{"compound": "Y2Pd4AlSn3", "space_group": "P-4m2, tetragonal", "system": "Mössbauer hyperfine parameters of 119Sn", "method": "r2SCAN meta-GGA", "⟨δ⟩ relative to CaSnO3 or SnO2 [mm/s]": 1.59}